Relaxed structures from a DFT study of these cases:
- bis(1-dimethylamino-2-propoxo)nickel adsorbed on a full inhibitor layer of (dimethylamino)trimethylsilane (bound by SiMe3(NMe2) + H* → SiC3H9* + C2H7N; 0.7 per nm²) on methylated amorphous SiO2 (a model of SiOCH), with 2.8 Si-CH3 and 1.4 OH per nm²
- the reaction O-H* + Ni(dmap)2 → O-Ni(dmap)* + Hdmap (Ni(dmap)2 = bis(1-dimethylamino-2-propoxo)nickel) at a full inhibitor layer of (dimethylamino)trimethylsilane (bound by SiMe3(NMe2) + H* → SiC3H9* + C2H7N; 0.7 per nm²) on methylated amorphous SiO2 (a model of SiOCH), with 2.8 Si-CH3 and 1.4 OH per nm²
- the reaction O-[C3H9Si]* + Ni(dmap)2 → O-Ni(dmap)* + [C3H9Si]dmap (Ni(dmap)2 = bis(1-dimethylamino-2-propoxo)nickel) at a full inhibitor layer of (dimethylamino)trimethylsilane (bound by SiMe3(NMe2) + H* → SiC3H9* + C2H7N; 0.7 per nm²) on methylated amorphous SiO2 (a model of SiOCH), with 2.8 Si-CH3 and 1.4 OH per nm²

They can include metastable forms and reference structures, such as a clean host or a free molecule. Learned potentials proposed many of the starting structures, and made any amorphous part.

A slab (C17H52N2NiO58Si30), relaxed in r2SCAN+rVV10 with the first 34 atoms held:
160
Lattice="12.0481 0 0 -0.1842 12.0409 0 0 0 30" pbc="T T F"
H 6.495 8.504 6
H 1.397 2.37 6.221
H 5.891 4.253 6.189
H 11.44 11.547 6.235
O 0.269 11.591 6.618
O 0.771 2.226 6.933
O 8.161 3.645 7.092
H 10.633 4.226 7.212
Si 6.606 3.958 7.436
Si 6.571 8.685 7.449
Si 0.771 0.764 7.654
O 7.192 10.182 7.744
H 2.94 4.14 7.884
Si 9.444 3.98 8.027
O 5.941 2.668 8.148
O 7.549 7.546 8.092
O 5.076 8.57 8.086
O 2.237 0.405 8.21
O 6.488 5.182 8.481
O 9.145 0.083 8.704
O 11.695 0.874 8.784
O 9.067 5.368 8.81
O 3.884 10.753 8.875
O 9.703 2.679 8.951
Si 7.654 6.183 8.968
Si 7.948 10.878 9.001
Si 3.326 0.06 9.346
Si 10.2 1.178 9.301
Si 4.285 9.267 9.312
O 8.806 9.659 9.647
O 2.968 8.441 9.835
O 6.863 11.426 10.101
O 5.329 9.28 10.562
O 2.308 11.819 10.685
Si 3.015 4.3 9.33
O 3.01 5.895 9.466
O 4.472 1.165 9.663
Si 5.367 2.515 9.671
O 4.382 3.746 9.989
O 1.8 3.607 10.153
O 7.308 6.461 10.517
Si 2.849 7.024 10.579
O 6.531 2.629 10.816
O 10.322 1.086 10.903
Si 9.194 9.486 11.217
O 1.407 6.794 11.29
O 11.722 3.26 11.537
O 10.668 10.04 11.498
O 4.135 7.029 11.58
Si 1.292 3.319 11.666
O 9.019 7.97 11.72
Si 7.084 11.471 11.716
Si 10.462 2.333 11.926
O 9.037 3.156 11.869
Si 4.973 8.395 11.915
Si 7.575 2.414 12.043
Si 7.68 7.085 11.953
Si 1.996 0.299 12.125
O 7.93 0.848 12.061
O 8.163 10.351 12.1
O 1.966 1.933 12.209
O 0.304 11.847 12.331
O 6.409 7.954 12.515
O 1.668 4.577 12.652
O 5.847 11.277 12.736
Si 1.147 6.127 12.752
Si 11.429 10.619 12.797
O 3.981 9.241 12.867
O 8.018 5.958 13.033
O 11.683 6.149 13.348
O 0.286 9.373 13.288
O 2.72 11.607 13.251
O 10.763 1.822 13.415
O 7.079 2.762 13.548
O 1.92 7.169 13.749
H 9.218 3.884 13.751
Si 3.35 10.276 13.943
O 10.422 11.249 13.919
Si 1.131 8.483 14.347
Si 5.957 11.254 14.405
Si 10.324 0.718 14.517
O 9.186 4.28 14.632
Si 8.495 5.764 14.582
H 7.02 9.101 14.616
O 8.768 0.996 14.824
H 8.247 10.352 14.765
O 6.215 0.734 14.921
Si 7.378 1.861 14.919
Si 11.292 6.495 14.93
O 2.275 9.489 14.882
O 4.512 10.733 14.941
O 9.701 6.809 14.974
C 7.225 10.091 15.029
H 2.285 1.187 15.076
H 1.446 2.732 15.24
H 6.203 5.483 15.373
O 0.049 7.872 15.383
C 7.078 6.043 15.707
H 6.835 7.108 15.695
C 1.826 1.87 15.793
H 11.423 4.189 15.752
O 11.169 0.927 15.85
H 0.9 5.066 16.005
C 11.859 5.145 16.041
H 7.123 10.038 16.122
H 2.624 2.221 16.453
C 7.253 2.748 16.516
H 6.355 3.365 16.566
H 4.919 8.365 16.615
H 8.122 3.365 16.731
H 7.294 5.794 16.746
Si 0.483 1.041 16.779
H 0.144 10.602 16.83
H 9.128 10.847 16.853
H 1.817 11.122 16.975
H 11.577 5.358 17.074
H 4.184 10.367 17.231
H 4.63 0.742 17.278
H 7.162 1.971 17.28
C 0.798 11.35 17.287
H 9.603 8.764 17.488
C 4.725 7.982 17.616
H 9.424 6.345 17.662
H 3.668 7.696 17.689
H 5.367 7.127 17.812
C 9.14 11.212 17.877
H 8.638 0.01 17.972
H 11.782 3.07 17.988
H 10.158 11.521 18.134
C 0.036 2.06 18.273
C 4.229 10.256 18.315
C 4.563 0.713 18.369
H 0.744 11.214 18.371
O 6.31 11.332 18.488
C 9.52 8.911 18.569
N 5.031 9.035 18.598
Ni 6.874 9.588 18.591
H 3.515 0.816 18.666
O 7.437 7.841 18.677
H 3.21 10.13 18.705
H 5.119 1.562 18.772
H 11.263 1.611 18.835
C 9.364 6.41 18.751
N 8.706 10.138 18.784
H 0.894 2.146 18.946
C 4.975 11.452 18.882
H 10.527 9.048 18.99
H 8.742 5.59 19.113
C 8.744 7.74 19.15
H 10.368 6.294 19.169
H 3.7 8.215 20.026
C 4.751 8.524 19.954
H 4.885 11.443 19.988
H 5.409 7.678 20.143
C 8.83 10.626 20.171
H 8.776 7.805 20.257
H 8.182 11.494 20.282
H 9.872 10.904 20.379
H 4.946 9.307 20.686
H 8.518 9.851 20.868

A slab (C17H52N2NiO58Si30), relaxed in r2SCAN+rVV10 with the first 34 atoms held:
160
Lattice="12.0481 0 0 -0.1842 12.0409 0 0 0 30" pbc="T T F"
H 6.495 8.504 6
H 1.397 2.37 6.221
H 5.891 4.253 6.189
H 11.44 11.547 6.235
O 0.269 11.591 6.618
O 0.771 2.226 6.933
O 8.161 3.645 7.092
H 10.633 4.226 7.212
Si 6.606 3.958 7.436
Si 6.571 8.685 7.449
Si 0.771 0.764 7.654
O 7.192 10.182 7.744
H 2.94 4.14 7.884
Si 9.444 3.98 8.027
O 5.941 2.668 8.148
O 7.549 7.546 8.092
O 5.076 8.57 8.086
O 2.237 0.405 8.21
O 6.488 5.182 8.481
O 9.145 0.083 8.704
O 11.695 0.874 8.784
O 9.067 5.368 8.81
O 3.884 10.753 8.875
O 9.703 2.679 8.951
Si 7.654 6.183 8.968
Si 7.948 10.878 9.001
Si 3.326 0.06 9.346
Si 10.2 1.178 9.301
Si 4.285 9.267 9.312
O 8.806 9.659 9.647
O 2.968 8.441 9.835
O 6.863 11.426 10.101
O 5.329 9.28 10.562
O 2.308 11.819 10.685
Si 3.013 4.298 9.331
O 3 5.893 9.473
O 4.471 1.166 9.662
Si 5.364 2.516 9.667
O 4.384 3.749 9.988
O 1.804 3.594 10.151
O 7.303 6.466 10.514
Si 2.847 7.026 10.584
O 6.536 2.629 10.802
O 10.324 1.087 10.903
Si 9.204 9.485 11.214
O 1.406 6.802 11.302
O 11.726 3.264 11.533
O 10.681 10.03 11.495
O 4.135 7.031 11.583
Si 1.297 3.314 11.666
O 9.022 7.971 11.715
Si 7.092 11.468 11.715
Si 10.465 2.339 11.92
O 9.038 3.159 11.858
Si 7.681 7.09 11.948
Si 4.973 8.398 11.917
Si 7.577 2.416 12.028
Si 2.002 0.293 12.132
O 7.928 0.85 12.061
O 8.178 10.355 12.098
O 1.964 1.928 12.216
O 0.312 11.833 12.336
O 6.412 7.958 12.517
O 1.683 4.575 12.644
O 5.863 11.259 12.743
Si 1.155 6.121 12.76
Si 11.425 10.616 12.802
O 3.978 9.24 12.871
O 8.03 5.957 13.017
O 0.26 9.366 13.323
O 2.73 11.608 13.261
O 10.757 1.833 13.41
O 11.695 6.122 13.37
O 7.067 2.77 13.525
H 9.217 3.881 13.749
O 1.924 7.171 13.754
O 10.398 11.26 13.897
Si 3.355 10.276 13.953
Si 1.129 8.478 14.364
Si 5.971 11.245 14.41
Si 10.316 0.727 14.503
O 9.174 4.278 14.628
Si 8.491 5.765 14.569
H 7.086 9.127 14.692
O 8.764 1.025 14.829
H 8.277 10.415 14.808
O 6.213 0.735 14.911
Si 7.363 1.875 14.897
Si 11.296 6.469 14.948
O 2.274 9.489 14.891
O 4.529 10.715 14.946
O 9.705 6.796 14.975
C 7.262 10.133 15.079
H 6.184 5.512 15.283
O 0.059 7.842 15.403
H 6.801 7.133 15.6
C 7.047 6.068 15.654
O 11.22 0.937 15.803
H 11.411 4.158 15.788
H 0.868 5.046 16.094
C 11.826 5.121 16.084
H 7.163 10.104 16.172
C 7.217 2.803 16.467
H 6.318 3.42 16.503
H 4.601 7.577 16.578
H 8.082 3.433 16.652
H 7.178 5.834 16.713
H 11.493 10.135 16.797
H 1.031 10.897 16.894
H 9.058 8.072 17.034
H 11.503 5.339 17.106
H 4.49 9.735 17.162
H 7.139 2.064 17.268
Si 11.482 0.497 17.375
C 0.043 10.854 17.361
H 5.498 11.999 17.364
H 1.522 1.805 17.531
C 4.188 7.294 17.544
H 3.094 7.368 17.5
H 4.489 6.277 17.787
H 8.912 11.91 17.796
H 9.035 9.63 17.888
C 9.3 8.579 17.967
C 0.59 1.761 18.1
H 0.143 2.757 18.088
H 9.017 6.129 18.227
H 10.375 8.478 18.163
C 4.414 9.623 18.244
C 9.848 0.506 18.272
H 9.442 1.521 18.308
H 0.171 10.458 18.373
O 6.72 9.898 18.526
C 5.428 11.923 18.451
N 4.714 8.201 18.579
H 3.391 9.872 18.553
H 4.681 0.357 18.77
H 7.94 3.979 18.833
Ni 6.629 8.081 18.77
H 6.446 0.431 18.892
C 5.496 10.471 18.889
H 0.841 1.519 19.135
O 6.543 6.265 19.051
N 8.529 7.984 19.071
C 8.856 6.54 19.228
H 9.959 0.16 19.304
C 7.767 4.352 19.844
C 7.633 5.865 19.827
H 9.78 6.424 19.81
H 3.029 7.895 19.824
C 4.123 7.836 19.882
H 5.36 10.444 19.99
H 4.439 6.825 20.128
H 6.841 3.907 20.211
H 8.476 9.746 20.186
C 8.823 8.723 20.314
H 8.588 4.027 20.488
H 9.902 8.705 20.514
H 4.479 8.524 20.647
H 7.525 6.206 20.877
H 8.295 8.262 21.147

A slab (C17H52N2NiO58Si30), relaxed in r2SCAN+rVV10 with the first 34 atoms held:
160
Lattice="12.0481 0 0 -0.1842 12.0409 0 0 0 30" pbc="T T F"
H 6.495 8.504 6
H 1.397 2.37 6.221
H 5.891 4.253 6.189
H 11.44 11.547 6.235
O 0.269 11.591 6.618
O 0.771 2.226 6.933
O 8.161 3.645 7.092
H 10.633 4.226 7.212
Si 6.606 3.958 7.436
Si 6.571 8.685 7.449
Si 0.771 0.764 7.654
O 7.192 10.182 7.744
H 2.94 4.14 7.884
Si 9.444 3.98 8.027
O 5.941 2.668 8.148
O 7.549 7.546 8.092
O 5.076 8.57 8.086
O 2.237 0.405 8.21
O 6.488 5.182 8.481
O 9.145 0.083 8.704
O 11.695 0.874 8.784
O 9.067 5.368 8.81
O 3.884 10.753 8.875
O 9.703 2.679 8.951
Si 7.654 6.183 8.968
Si 7.948 10.878 9.001
Si 3.326 0.06 9.346
Si 10.2 1.178 9.301
Si 4.285 9.267 9.312
O 8.806 9.659 9.647
O 2.968 8.441 9.835
O 6.863 11.426 10.101
O 5.329 9.28 10.562
O 2.308 11.819 10.685
Si 3.016 4.299 9.333
O 3.009 5.894 9.472
O 4.473 1.164 9.663
Si 5.371 2.514 9.672
O 4.386 3.745 9.991
O 1.803 3.604 10.159
O 7.299 6.47 10.511
Si 2.851 7.025 10.583
O 6.542 2.629 10.812
O 10.328 1.081 10.905
Si 9.199 9.482 11.212
O 1.413 6.796 11.302
O 10.68 10.028 11.471
O 11.732 3.247 11.558
O 4.137 7.033 11.585
Si 1.302 3.315 11.674
O 9.024 7.967 11.716
Si 7.086 11.466 11.715
Si 10.475 2.314 11.944
O 9.054 3.144 11.879
Si 7.679 7.087 11.946
Si 4.975 8.4 11.92
Si 7.586 2.411 12.04
Si 2.001 0.297 12.128
O 7.932 0.844 12.063
O 8.169 10.348 12.096
O 1.978 1.93 12.216
O 0.307 11.845 12.327
O 6.413 7.959 12.519
O 1.679 4.575 12.658
O 5.848 11.274 12.735
Si 1.155 6.123 12.762
Si 11.435 10.606 12.773
O 3.983 9.244 12.876
O 8.02 5.942 13.004
O 0.303 9.364 13.257
O 2.724 11.611 13.257
O 10.776 1.793 13.432
O 11.691 6.14 13.358
O 7.091 2.764 13.544
H 9.235 3.883 13.736
O 1.926 7.167 13.759
O 10.401 11.215 13.879
Si 3.353 10.281 13.953
Si 1.133 8.488 14.338
Si 5.957 11.256 14.405
Si 10.327 0.67 14.517
O 9.223 4.296 14.61
Si 8.497 5.763 14.556
H 7.018 9.115 14.701
O 8.777 0.988 14.831
H 8.248 10.375 14.754
O 6.217 0.741 14.918
Si 7.39 1.859 14.912
Si 11.28 6.515 14.927
O 9.687 6.831 14.944
O 2.269 9.495 14.886
O 4.515 10.737 14.951
C 7.234 10.126 15.054
H 2.239 1.296 15.168
H 1.335 2.811 15.247
H 6.233 5.391 15.379
O 0.034 7.896 15.369
H 6.746 7.074 15.517
C 7.067 6.038 15.66
C 1.739 1.993 15.847
H 11.397 4.231 15.804
O 11.191 0.785 15.851
H 0.862 5.12 16.09
C 11.819 5.194 16.086
H 7.156 10.143 16.149
H 2.51 2.406 16.503
C 7.279 2.77 16.495
H 6.332 3.301 16.598
H 8.095 3.47 16.641
H 9.287 9.087 16.59
H 7.283 5.926 16.726
H 1.176 10.86 16.73
Si 0.424 1.123 16.839
H 4.92 7.566 16.895
H 11.502 5.428 17.105
H 7.323 2.014 17.283
H 5.405 0.124 17.39
H 4.6 9.737 17.382
C 9.568 9.588 17.515
H 9.117 10.579 17.549
C 0.93 11.574 17.519
H 9.644 7.12 17.568
H 10.661 9.661 17.557
H 11.382 3.094 17.893
C 4.718 7.298 17.93
H 9.109 4.809 18.106
H 3.633 7.205 18.072
H 1.855 11.781 18.067
C 11.81 2.153 18.242
H 5.216 6.359 18.165
H 0.233 11.097 18.212
C 5.422 0.082 18.481
C 4.661 9.673 18.471
O 6.896 10.374 18.481
C 9.651 7.428 18.616
Ni 7.163 8.566 18.677
N 9.074 8.8 18.66
H 6.148 0.811 18.846
H 11.023 1.605 18.767
N 5.253 8.348 18.813
H 4.437 0.367 18.86
O 7.428 6.761 18.909
H 3.648 9.752 18.889
H 0.546 2.388 18.967
H 10.688 7.443 18.981
C 5.631 10.734 18.958
C 9.094 5.046 19.174
C 8.718 6.505 19.379
H 10.076 4.817 19.596
H 8.353 4.402 19.651
C 9.439 9.49 19.913
H 8.93 10.452 19.929
H 10.527 9.633 19.959
H 5.615 10.746 20.068
C 4.963 7.984 20.215
H 5.48 7.053 20.437
H 3.88 7.862 20.354
H 8.8 6.727 20.464
H 9.118 8.896 20.767
H 5.323 8.767 20.879

A slab (C7H28O56Si30), relaxed in r2SCAN+rVV10 with the first 34 atoms held:
121
Lattice="12.0481 0 0 -0.1842 12.0409 0 0 0 27.5" pbc="T T F"
H 6.495 8.504 6
H 1.397 2.37 6.221
H 5.891 4.253 6.189
H 11.44 11.547 6.235
O 0.269 11.591 6.618
O 0.771 2.226 6.933
O 8.161 3.645 7.092
H 10.633 4.226 7.212
Si 6.606 3.958 7.436
Si 6.571 8.685 7.449
Si 0.771 0.764 7.654
O 7.192 10.182 7.743
H 2.94 4.14 7.884
Si 9.444 3.98 8.027
O 5.941 2.668 8.148
O 7.549 7.546 8.092
O 5.076 8.57 8.086
O 2.237 0.405 8.21
O 6.488 5.182 8.481
O 9.145 0.083 8.704
O 11.695 0.874 8.784
O 9.067 5.368 8.81
O 3.884 10.753 8.875
O 9.703 2.679 8.951
Si 7.654 6.183 8.968
Si 7.948 10.878 9
Si 3.326 0.06 9.347
Si 10.2 1.178 9.301
Si 4.285 9.267 9.312
O 8.806 9.659 9.647
O 2.968 8.441 9.835
O 6.863 11.426 10.101
O 5.329 9.28 10.562
O 2.308 11.819 10.685
Si 3.014 4.297 9.331
O 3.011 5.893 9.465
O 4.472 1.164 9.663
Si 5.366 2.516 9.669
O 4.383 3.746 9.99
O 1.803 3.599 10.154
O 7.308 6.465 10.516
Si 2.85 7.022 10.578
O 6.539 2.634 10.804
O 10.325 1.087 10.905
Si 9.2 9.488 11.216
O 1.408 6.788 11.288
O 11.73 3.255 11.547
O 10.672 10.045 11.494
O 4.137 7.029 11.579
Si 1.301 3.312 11.67
O 9.022 7.972 11.72
Si 7.088 11.47 11.715
Si 10.469 2.328 11.935
O 9.043 3.154 11.879
Si 7.679 7.093 11.95
Si 4.972 8.396 11.915
Si 7.576 2.416 12.034
Si 2.007 0.293 12.131
O 7.928 0.851 12.055
O 8.169 10.353 12.1
O 1.973 1.927 12.217
O 0.317 11.837 12.346
O 6.412 7.962 12.516
O 1.686 4.571 12.649
O 5.858 11.274 12.744
Si 1.157 6.119 12.752
Si 11.429 10.615 12.801
O 3.983 9.24 12.871
O 8.009 5.963 13.03
O 0.267 9.358 13.296
O 2.743 11.606 13.25
O 10.767 1.816 13.425
O 11.697 6.124 13.357
O 7.057 2.766 13.531
H 9.21 3.886 13.741
O 1.929 7.169 13.739
O 10.417 11.251 13.914
Si 3.358 10.272 13.954
Si 1.134 8.476 14.345
Si 5.956 11.258 14.411
Si 10.307 0.713 14.521
O 9.167 4.277 14.624
Si 8.5 5.77 14.572
H 7.068 9.133 14.681
O 8.745 1.003 14.797
H 8.272 10.412 14.75
O 6.199 0.741 14.93
Si 7.362 1.869 14.899
Si 11.299 6.48 14.935
O 2.266 9.495 14.877
O 9.709 6.806 14.96
O 4.525 10.714 14.952
C 7.264 10.141 15.051
H 2.145 0.896 15.17
H 6.229 5.458 15.422
O 0.064 7.849 15.385
H 1.639 2.526 15.614
C 7.093 6.054 15.717
H 6.805 7.107 15.674
H 11.402 4.17 15.771
O 11.109 0.919 15.879
C 1.845 1.527 16.008
H 0.872 5.05 16.06
C 11.83 5.129 16.065
H 7.211 10.121 16.143
C 7.243 2.771 16.491
H 6.342 3.382 16.542
H 0.271 10.442 16.537
H 2.707 1.6 16.676
H 8.111 3.392 16.692
H 7.345 5.821 16.752
Si 0.361 0.845 16.897
H 11.523 5.349 17.09
H 7.167 2.01 17.272
C 0.415 11.107 17.39
H 1.42 10.927 17.777
H 11.896 2.942 18.11
H 11.746 10.81 18.159
C 11.993 1.889 18.379
H 11.051 1.567 18.829
H 0.723 1.808 19.142

A slab (C17H52N2NiO58Si30), relaxed in r2SCAN+rVV10 with the first 34 atoms held:
160
Lattice="12.0481 0 0 -0.1842 12.0409 0 0 0 30" pbc="T T F"
H 6.495 8.504 6
H 1.397 2.37 6.221
H 5.891 4.253 6.189
H 11.44 11.547 6.235
O 0.269 11.591 6.618
O 0.771 2.226 6.933
O 8.161 3.645 7.092
H 10.633 4.226 7.212
Si 6.606 3.958 7.436
Si 6.571 8.685 7.449
Si 0.771 0.764 7.654
O 7.192 10.182 7.744
H 2.94 4.14 7.884
Si 9.444 3.98 8.027
O 5.941 2.668 8.148
O 7.549 7.546 8.092
O 5.076 8.57 8.086
O 2.237 0.405 8.21
O 6.488 5.182 8.481
O 9.145 0.083 8.704
O 11.695 0.874 8.784
O 9.067 5.368 8.81
O 3.884 10.753 8.875
O 9.703 2.679 8.951
Si 7.654 6.183 8.968
Si 7.948 10.878 9.001
Si 3.326 0.06 9.346
Si 10.2 1.178 9.301
Si 4.285 9.267 9.312
O 8.806 9.659 9.647
O 2.968 8.441 9.835
O 6.863 11.426 10.101
O 5.329 9.28 10.562
O 2.308 11.819 10.685
Si 3.032 4.284 9.318
O 3.079 5.882 9.432
O 4.475 1.156 9.661
Si 5.367 2.506 9.658
O 4.384 3.729 10
O 1.808 3.567 10.105
Si 2.873 7.008 10.536
O 7.351 6.356 10.573
O 6.559 2.632 10.749
O 10.364 1.105 10.903
O 1.399 6.752 11.164
Si 9.165 9.464 11.216
O 11.757 3.284 11.546
O 10.639 10.007 11.524
Si 1.325 3.295 11.628
O 4.122 7.036 11.583
O 9.064 3.2 11.729
O 9.003 7.934 11.652
Si 7.09 11.499 11.726
Si 10.467 2.383 11.905
Si 7.629 2.457 11.947
Si 4.983 8.392 11.914
O 7.96 0.879 12.009
Si 7.7 7.032 12.015
Si 1.955 0.271 12.111
O 8.131 10.335 12.103
O 1.949 1.902 12.205
O 0.271 11.802 12.321
O 6.415 7.94 12.494
O 1.796 4.562 12.56
Si 1.191 6.082 12.621
Si 11.374 10.607 12.824
O 5.879 11.359 12.801
O 4.041 9.249 12.912
O 11.738 6.004 13.218
O 2.656 11.552 13.225
O 8.057 6.138 13.32
O 10.709 1.88 13.414
O 7.109 2.859 13.421
O 0.161 9.347 13.41
O 1.924 7.173 13.596
H 10.101 8.291 13.856
Si 3.305 10.257 13.947
O 10.366 11.296 13.904
H 8.543 9.058 14.073
Si 1.086 8.384 14.329
Si 10.234 0.758 14.479
C 9.253 8.381 14.532
Si 5.837 11.448 14.467
H 5.204 7.398 14.636
O 8.658 0.995 14.722
Si 7.349 1.983 14.793
Si 8.615 6.671 14.815
O 2.235 9.411 14.848
O 6.082 0.969 14.903
Si 11.559 6.054 14.868
H 3.885 6.243 14.94
O 4.393 10.867 14.95
H 5.596 5.71 14.971
H 2.036 0.649 15.208
O 10 5.819 15.17
C 4.911 6.52 15.206
H 1.546 4.736 15.309
O 0.105 7.553 15.337
H 6.834 9.374 15.304
H 8.064 10.659 15.28
C 7.015 10.443 15.435
H 0.083 3.754 15.46
H 9.621 8.835 15.452
C 0.516 4.735 15.674
O 11.02 0.982 15.858
O 7.632 6.453 16.048
H 1.833 2.151 16.108
H 6.8 3.936 16.128
H 11.604 10.217 16.056
C 1.815 1.062 16.194
C 7.516 3.12 16.202
H 8.51 3.573 16.18
H 4.141 8.695 16.217
H 6.754 10.666 16.475
N 4.985 6.842 16.641
H 0.545 4.867 16.757
Si 0.185 0.476 16.865
H 2.635 0.766 16.854
H 2.978 7.516 16.872
C 4.001 7.91 16.957
C -0.071 10.655 16.984
H 3.691 5.244 17.142
H 7.396 2.625 17.165
H 5.432 4.866 17.218
H 0.916 10.231 17.177
Ni 6.676 7.484 17.335
H 9.024 9.413 17.283
C 4.682 5.624 17.423
H 9.684 7.049 17.362
H 10.383 4.642 17.457
H 7.866 5.358 17.494
H 11.309 10.333 17.784
H 3.838 10.498 17.753
C 4.348 8.481 18.313
O 5.729 8.679 18.316
C 8.615 9.334 18.288
O 7.929 5.114 18.44
C 9.394 7.062 18.412
H 7.738 9.97 18.378
C 11.919 1.248 18.528
H -0.007 2.332 18.488
C 10.318 4.736 18.542
H 4.7 5.849 18.486
N 8.207 7.942 18.552
C 3.635 9.8 18.568
H 2.555 9.655 18.655
H 10.907 1.036 18.881
H 11.267 5.126 18.921
C 9.154 5.639 18.914
H 10.157 3.745 18.964
H 10.221 7.502 18.988
H 9.377 9.646 19.014
H 4.046 7.771 19.107
H 0.575 0.861 19.269
H 3.998 10.236 19.5
H 9.067 5.657 20.005
C 7.738 7.876 19.959
H 7.284 6.906 20.144
H 6.994 8.649 20.111
H 8.593 8.025 20.63

A slab (C12H39NNiO57Si30), relaxed in r2SCAN+rVV10 with the first 34 atoms held:
140
Lattice="12.0481 0 0 -0.1842 12.0409 0 0 0 30" pbc="T T F"
H 6.495 8.504 6
H 1.397 2.37 6.221
H 5.891 4.253 6.189
H 11.44 11.547 6.235
O 0.269 11.591 6.618
O 0.771 2.226 6.933
O 8.161 3.645 7.092
H 10.633 4.226 7.212
Si 6.606 3.958 7.436
Si 6.571 8.685 7.449
Si 0.771 0.764 7.654
O 7.192 10.182 7.744
H 2.94 4.14 7.884
Si 9.444 3.98 8.027
O 5.941 2.668 8.148
O 7.549 7.546 8.092
O 5.076 8.57 8.086
O 2.237 0.405 8.21
O 6.488 5.182 8.481
O 9.145 0.083 8.704
O 11.695 0.874 8.784
O 9.067 5.368 8.81
O 3.884 10.753 8.875
O 9.703 2.679 8.951
Si 7.654 6.183 8.968
Si 7.948 10.878 9.001
Si 3.326 0.06 9.346
Si 10.2 1.178 9.301
Si 4.285 9.267 9.312
O 8.806 9.659 9.647
O 2.968 8.441 9.835
O 6.863 11.426 10.101
O 5.329 9.28 10.562
O 2.308 11.819 10.685
Si 3.028 4.282 9.319
O 3.073 5.88 9.436
O 4.476 1.157 9.664
Si 5.368 2.51 9.662
O 4.381 3.731 9.999
O 1.808 3.559 10.11
O 7.324 6.376 10.548
Si 2.874 7.009 10.538
O 6.548 2.651 10.768
O 10.362 1.102 10.903
O 1.403 6.746 11.174
Si 9.178 9.473 11.212
O 10.655 10.002 11.524
Si 1.328 3.281 11.634
O 11.761 3.272 11.557
O 4.126 7.039 11.584
O 9.009 7.942 11.636
O 9.065 3.2 11.736
Si 7.094 11.502 11.734
Si 10.464 2.376 11.908
Si 4.994 8.392 11.92
O 7.948 0.891 12
Si 7.625 2.468 11.962
Si 7.707 7.036 11.975
Si 1.966 0.258 12.121
O 8.15 10.348 12.1
O 1.957 1.891 12.214
O 0.284 11.788 12.337
O 6.424 7.925 12.499
O 1.805 4.549 12.566
Si 1.195 6.069 12.627
Si 11.386 10.59 12.833
O 5.911 11.352 12.845
O 4.063 9.236 12.939
O 11.744 5.983 13.224
O 8.103 6.06 13.191
O 2.668 11.534 13.232
O 10.7 1.861 13.413
O 7.121 2.863 13.449
O 0.161 9.323 13.421
O 1.934 7.153 13.605
O 10.378 11.272 13.915
H 10.058 8.348 13.97
Si 3.32 10.246 13.97
H 8.437 9.004 14.084
H 4.658 6.412 14.218
Si 1.09 8.361 14.338
Si 10.227 0.734 14.473
H 3.631 4.989 14.503
Si 5.849 11.455 14.514
H 5.41 4.846 14.584
C 9.144 8.337 14.563
O 8.643 0.947 14.689
Si 8.584 6.584 14.703
Si 7.375 1.979 14.818
C 4.559 5.493 14.79
O 6.088 0.985 14.94
Si 11.532 6.031 14.871
O 2.241 9.391 14.86
O 4.397 10.872 14.973
O 9.97 5.801 15.14
O 0.106 7.521 15.338
H 8.062 10.62 15.34
H 1.92 0.379 15.44
H 1.436 4.588 15.373
H 6.779 9.392 15.439
H 11.953 3.715 15.472
H 9.387 8.736 15.549
C 7.008 10.457 15.524
C 0.399 4.663 15.704
O 7.502 6.255 15.808
H 3.584 7.636 15.829
O 10.99 0.993 15.853
H 7.123 4.011 16.236
N 4.527 5.819 16.232
H 1.872 1.919 16.291
C 7.655 3.061 16.268
H 8.716 3.324 16.299
H 11.724 10.131 16.339
C 1.727 0.842 16.41
H 2.47 6.37 16.41
C 3.459 6.823 16.543
H 6.786 10.744 16.558
H 5.076 3.847 16.732
H 3.33 4.173 16.79
H 0.391 4.793 16.789
Ni 6.068 6.692 16.768
Si 0.004 0.473 17.008
C 4.323 4.578 17.014
H 2.488 0.472 17.102
H 7.417 2.534 17.195
C 11.603 10.691 17.269
H 3.351 9.41 17.475
H 10.594 10.491 17.64
C 3.733 7.344 17.94
O 5.127 7.495 18.032
H 0.264 10.287 17.995
H 4.404 4.792 18.076
H 1.94 8.541 18.118
C 3.023 8.661 18.199
H 11.753 2.509 18.374
C 11.665 1.434 18.552
H 3.377 6.608 18.684
H 10.647 1.236 18.894
H 3.26 9.015 19.203
H 0.299 1.173 19.364
